First-principles data

CCCO(a) → C2(a) + CO(a) on the ruthenium (10-15) surface was studied in RPBE//rev-vdW-DF2 (remark: not checked against measurements), where its reaction energy (each species adsorbed separately) equals -0.62 eV.
Within RPBE//rev-vdW-DF2, the reaction CHCHCH* → C2H2* + CH* on Ni/Si-terminated NiSi(111) precovered with 13.0 Si per nm² (1.16 nm² cell) (remark: not checked against measurements) is found to have a reaction energy (each species adsorbed separately) of 0.46 eV.
CF3C(O)2CC(CF3)O(a) → CC(CF3)O(a) + CF3C(O)O(a) on the rhodium (211) surface was studied in RPBE//rev-vdW-DF2 (remark: not checked against measurements), where its reaction energy (each species adsorbed separately) equals -2.61 eV.
Si(CH3)(CHCH2)* → SiCHCH2* + CH3* on Al-terminated θ-CuAl2(001) was studied in optB88-vdW//rev-vdW-DF2 (remark: not checked against measurements), where its reaction energy (each species adsorbed separately) equals 0.51 eV.
Within RPBE//rev-vdW-DF2, the surface step IrF* + H* → Ir* + HF* on an Ir(111) surface (remark: this method puts whole depositions too far uphill) is found to have a reaction energy (each species adsorbed separately) of 1.36 eV.
Within optB88-vdW//r2SCAN+rVV10, the reaction [C4H7O2]* + HfCp(NMe2)3 → NMe2* + [C4H7O2]Hf(C5H5)(NMe2)2 (HfCp(NMe2)3 = (cyclopentadienyl)tris(dimethylamido)hafnium) at a full inhibitor layer of butanoic acid (bound by nPrCOOH + OH* → C4H7O2* + H2O; 3.4 per nm²), less one molecule per cell, on a-SiO2 with a surface OH coverage of 4.1 per nm² (1.45 nm² cell) (remark: not checked against measurements; one patch of a glass that a learned potential made; the by-product is still bonded; the slab has a lower form) is found to have a reaction energy (from the separated reactants to an intermediate that still holds the by-product) of -0.08 eV.
Within HSE06-D3(BJ)//r2SCAN+rVV10 with a ωB97M-V cluster correction, the etch step (*Si)2SiF2 + F(g) → (*Si)SiF3 + *Si• (F• breaking the Si-Si back bond; once the site has reacted with 1 HF) on Si(111), with one H on each top Si atom (1.15 nm² cell) (remark: not checked against measurements; the path was followed in a higher electronic state) is found to have a reaction energy (from the separated reactants to the product) of -4.00 eV.
The reaction Si-N + HF → Si-F + H-N of one molecule with one Si-N bond in hydrogenated amorphous silicon nitride (SiN:H) with 20% H (modelled as Si44N62H26) (at one 1.76 Å bond picked as typical, with the attacked Si bonded to 4 N, and the leaving N to 3 Si at angles of 120° and 122° to the bond) was studied in r2SCAN on r2SCAN+rVV10 geometries (remark: the same calculation in r2SCAN+rVV10 missed its lab check on reaction energies; the glass is a bond-switching model; other bonds change too; the attacked bond doesn't fully break), where its reaction energy (from the free gas and the empty glass, negative if favourable) equals 0.67 eV.
the reaction Al(Me-amd)Cl2* → Al(Me-amd)Cl* + Cl* on Al-terminated RuAl(100) (Me-amd: N,N'-dimethylacetamidinate) was studied in RPBE//rev-vdW-DF2 (remark: this method puts whole depositions too far uphill), where its reaction energy (each species adsorbed separately) equals 0.32 eV.
Within rev-vdW-DF2, the reaction H2* + O* → OH* + H* on Mo(110) (remark: not checked against measurements) is found to have a reaction energy (each species adsorbed separately) of 0.11 eV.
dissociation of adsorbed Ta(CH3)2Cl2 into Ta(CH3)2Cl* and Cl* on Al-terminated Al3Ta(110) was studied in rev-vdW-DF2 (remark: this method puts whole depositions too far uphill), where its reaction energy (each species adsorbed separately) equals 0.26 eV.
the dissociation of adsorbed BHCl into adsorbed BH and Cl on W(110) was studied in rev-vdW-DF2 (remark: not checked against measurements), where its reaction energy (each species adsorbed separately) equals -0.79 eV.